ωB97M-V//ωB97X-D3(BJ) predicts that the gas-phase protolysis Sc(Me-amd)3 + N2H4 → Sc(Me-amd)2(NH2NH) + HMe-amd (HMe-amd: N,N'-dimethylacetamidine, Me-amd: N,N'-dimethylacetamidinate) (remark: this method missed its lab check on activation energies; the saddle lies below the separated products) has an enthalpy barrier at 298 K with respect to the free reactants on the singlet potential energy surface of -27.5 kJ/mol.

PW6B95-D3(BJ)//ωB97X-D3(BJ) gives the gas-phase insertion Sn(CH3)4 + SiCl2 → Sn(SiCl2CH3)(CH3)3 (remark: the same calculation in ωB97M-V missed its lab check on activation energies) an enthalpy barrier at 298 K with respect to the free reactants on the singlet potential energy surface of 39.5 kJ/mol.